Computed values

| crystal | space group | system | theory | remark | result |
|---|---|---|---|---|---|
| Cd2Zn2STe3 | Amm2 | Se substituting for Te (site 2 of 2), 1 in 12 | r²SCAN | - | lattice constant a 4.351 Å; lattice constant b 8.591 Å; lattice constant c 12.35 Å; mean distance from the doped site to its 4 nearest neighbours 2.577 Å; change in volume per atom -1.434 % |
| AlGa3N3P | Pm | - | PBEsol | - | volume 13.2 Å³/atom |
| LaPt5Sb | P-1 | neutral Sb vacancy, 42-atom cell | r²SCAN | - | mean outward shift of the defect site's first shell of neighbours 0.120 Å; largest shift of a host atom 0.372 Å |
| Ga₂InAsSb₂ | Cm | (010) slab, t_film = 4.3 Å | r²SCAN | - | surface energy 0.42 J/m2 |
| GaB4P5 | R3m | neutral Ga interstitial, 40-atom cell, from the pure elements | SevenNet-0 (machine-learned potential) | - | formation energy 2.09 eV |
| cobalt vanadium oxide (Co₂V₂O₇) | C2/m | (010) slab, t_film = 4.2 Å | r2SCAN+rVV10 | - | ionization potential 5.66 eV |
| W2MoVO8 | Cmmm | (010) surface, 10.2 Å film | PBEsol | doubtful | density of states within about 0.2 eV of the Fermi level 0.406 states/eV per atom; spin polarisation near the Fermi level -0.16 %; largest spin moment on one atom 1.020 μB |
| intermetallic V₅Rh₄Pd | P4/mmm | substitutional titanium on the vanadium site (Ti_V) (site 1 of 3), Ti doping level: 10% | r²SCAN | - | density of states within about 0.4 eV of the Fermi level 1.050 states/eV per atom |
| ordered PdIn₀.₇₅Al₀.₂₅ | P4/mmm | - | SevenNet-0 (machine-learned potential) | - | lowest optical phonon at the zone centre (negative if imaginary) 41.34 cm⁻¹ |
| V4Fe5Ga | P4/mmm | - | PET-OMat-S (machine-learned potential) | - | formation energy -0.17 eV/atom |
| Ni6HfGe4 | P-6m2 | neutral Ni vacancy (11-fold site), 33-atom cell | r²SCAN | - | density of states within about 0.4 eV of the Fermi level 0.493 states/eV per atom |
| Zr2NbPt9 | P4/mmm | neutral Nb-on-Pt antisite (site 4 of 4), 24-atom cell | PBEsol | doubtful: the average over energy may be far from the value at the Fermi level itself, and can even change the other way | density of states within about 0.4 eV of the Fermi level 0.421 states/eV per atom |
| Ta₂CSi | P6₃/mmc | neutral tantalum interstitial (Taᵢ), supercell of 32 atoms | PBEsol | - | density of states within about 0.4 eV of the Fermi level 0.367 states/eV per atom |
| intermetallic Fe₃Pt₂Pd | P2/m | - | PBEsol | - | volume 13.3 Å³/atom |
| thallium zinc fluoride (Tl₂ZnF₄) | I4/mmm | (100) slab, t_film = 4.1 Å | HSE06 | - | electron affinity 1.87 eV |
| Li2AuSn2 | Fddd | Ag substituting for Au, 1 in 6 | HSE06 | - | substitution energy 0.69 eV |